When a surface Al atom (bonded to 3 O, and to Cl of the adsorbate; 0.5 Å above the adsorbate-free surface's top heavy atom) beside reacted Cl2 (split into Cl (on O) and Cl (on Al)) on bare α-Al2O3(0001) (coverage 0.73 per nm²) is calculated with HSE06 ΔSCF on r2SCAN+rVV10 geometries (remark: its lab check passed, but had no case like this; other products may be lower), the ΔBE(Al 2p3/2) vs. the substrate peak is -0.87 eV.
When a surface Al atom (bonded to 6 Ru and 3 Al, and to F and C of the adsorbate; 0.1 Å above the adsorbate-free surface's top heavy atom) beside reacted CF (split into C (on Al and Ru) and F (on Al and Ru)) on clean RuAl(110) surface (θ = 1.00 nm⁻²) is calculated with PBEsol ΔSCF on r2SCAN+rVV10 geometries (remark: its lab check passed, but had no case like this; other products may be lower), the ΔBE(Al 2p3/2) vs. the substrate peak is 1.10 eV.
We ran RPBE ΔSCF on r2SCAN+rVV10 geometries on a surface Al atom (bonded to 6 Ni and 4 Al, and to F of the adsorbate; 0.1 Å above the adsorbate-free surface's top heavy atom) beside reacted WF6 (split into F5W (on Al and Ni) and F (on Al)) on clean NiAl(110) surface (θ = 1.08 nm⁻²) (remark: its lab check passed, but had no case like this; other products may be lower) and found that its ΔBE(Al 2p3/2) vs. the substrate peak is 0.41 eV.
We ran PBEsol ΔSCF on r2SCAN+rVV10 geometries on a surface Al atom (bonded to 4 N, and to In of the adsorbate; 1.0 Å below the adsorbate-free surface's top heavy atom) beside intact adsorbed InMe3 on bare AlN(10-10) (coverage 1.08 per nm²) (remark: its lab check passed, but had no case like this; partly dissociated, with a bond stretched by over 18%; at best metastable, as a reacted form is lower) and found that its ΔBE(Al 2p3/2) vs. the substrate peak is 0.05 eV.